First-principles data

TmHO (#14) by r2SCAN → density 7.90 g/cm³, energy above competing phases 44 meV/atom
RuY$_2$B$_6$ (#55) by r2SCAN → density 5.92 g/cm³, energy above competing phases -45 meV/atom, cohesive energy 6.47 eV/atom, states at Fermi level 0.09 per eV per atom
Ba2Fe2SiO7 (Cmm2) by r2SCAN+U → density 4.61 g/cm³, energy above competing phases 26 meV/atom
Ni$_3$MgO$_4$ (#221) by r2SCAN+U → density 5.99 g/cm³, energy above competing phases -4 meV/atom
Ru$_3$VSc$_2$ (#194) by r2SCAN → density 7.68 g/cm³, energy above competing phases 96 meV/atom, cohesive energy 5.73 eV/atom, states at Fermi level 0.85 per eV per atom
LaTiB$_2$O$_6$ (#11) by r2SCAN+U → density 4.38 g/cm³, energy above competing phases 16 meV/atom
KAl3SnP4 (P63mc) by r2SCAN+rVV10 → density 2.91 g/cm³, energy above competing phases 35 meV/atom, cohesive energy 3.92 eV/atom
Ir$_6$La$_4$O$_{19}$ (#197) by r2SCAN → density 8.98 g/cm³, energy above competing phases 19 meV/atom, cohesive energy 5.78 eV/atom
IrRuLaB$_2$ (#22) by r2SCAN → density 9.90 g/cm³, energy above competing phases -42 meV/atom, cohesive energy 6.71 eV/atom, states at Fermi level 0.24 per eV per atom
YBi (P-6m2) by r2SCAN → density 7.57 g/cm³, energy above competing phases 245 meV/atom, states at Fermi level 0.06 per eV per atom
AgCu2HfTa3O11 (C2/c) by r2SCAN+U → density 8.60 g/cm³
CaCu2O4 (I41/a) by r2SCAN+U → density 5.02 g/cm³, energy above competing phases -44 meV/atom
AlCo$_2$B$_2$ (#139) by r2SCAN → density 6.05 g/cm³, cohesive energy 5.26 eV/atom, states at Fermi level 0.488 per eV per atom
Mo$_2$SiS$_6$ (#164) by optB86b-vdW → density 4.23 g/cm³, energy above competing phases 27 meV/atom
Bi$_{12}$LaSr$_{15}$Br$_4$ (#139) by r2SCAN+rVV10 → density 5.91 g/cm³, energy above competing phases 130 meV/atom, cohesive energy 3.42 eV/atom, states at Fermi level 0.51 per eV per atom
BeZnGe$_2$N$_4$ (#82) by r2SCAN → density 5.59 g/cm³, energy above competing phases 38 meV/atom, cohesive energy 4.54 eV/atom
Ga$_3$CuSr (#107) by LDA → density 6.50 g/cm³, energy above competing phases -9 meV/atom, states at Fermi level 0.34 per eV per atom
Li2In3AlGe2Sb2 (C2) by r2SCAN → density 5.04 g/cm³, energy above competing phases 31 meV/atom, cohesive energy 2.95 eV/atom
IrRe$_9$ (#38) by r2SCAN → density 21.23 g/cm³, cohesive energy 7.58 eV/atom, states at Fermi level 0.728 per eV per atom
Ti$_2$ScN$_3$ (#164) by r2SCAN → density 5.05 g/cm³, energy above competing phases 0 meV/atom, cohesive energy 6.65 eV/atom, states at Fermi level 0.32 per eV per atom
AgC2N3 (P21/m) by r2SCAN+rVV10 → density 3.60 g/cm³, energy above competing phases 412 meV/atom, cohesive energy 5.11 eV/atom
BiSb$_4$S$_8$ (#216) by r2SCAN+rVV10 → density 4.35 g/cm³, energy above competing phases 155 meV/atom, cohesive energy 3.13 eV/atom, states at Fermi level 0.72 per eV per atom
Sc$_2$Ag$_3$RbTe$_5$ (#63) by r2SCAN → density 5.84 g/cm³, energy above competing phases 22 meV/atom, cohesive energy 3.51 eV/atom
Fe$_3$Ni$_6$S$_8$ (#160) by r2SCAN → density 4.93 g/cm³, energy above competing phases 18 meV/atom, cohesive energy 4.33 eV/atom, states at Fermi level 0.49 per eV per atom
KAsP2O7 (P21/c) by r2SCAN → density 2.95 g/cm³, energy above competing phases 27 meV/atom, cohesive energy 4.87 eV/atom
Cu$_4$LiB$_{10}$C$_{10}$N$_{10}$I$_5$ (#1) by r2SCAN+rVV10 → density 3.75 g/cm³, energy above competing phases 44 meV/atom, cohesive energy 6.10 eV/atom
MnAgSe$_2$ (#8) by r2SCAN → density 6.13 g/cm³, energy above competing phases 35 meV/atom, cohesive energy 3.29 eV/atom, states at Fermi level 0.34 per eV per atom
AgCu2PSe4 (I-42m) by r2SCAN → density 5.55 g/cm³, energy above competing phases 0 meV/atom, cohesive energy 3.21 eV/atom
Sn$_4$InSr (#65) by PBEsol → density 6.78 g/cm³, energy above competing phases 93 meV/atom, states at Fermi level 0.51 per eV per atom
In6Ga (P4/mmm) by r2SCAN → density 6.95 g/cm³, cohesive energy 2.44 eV/atom, states at Fermi level 0.44 per eV per atom
Hg2AsO3 (P-31m) by r2SCAN+rVV10 → density 6.55 g/cm³, energy above competing phases 100 meV/atom, cohesive energy 2.96 eV/atom
lanthanum metaborate (LaB$_3$O$_6$) (#5) by r2SCAN → density 4.35 g/cm³, energy above competing phases 59 meV/atom, cohesive energy 6.88 eV/atom [experimental value: LaB3O6 (C2/c): density = 4.219 g/cm³ (single crystal, calculated from X-ray cell)]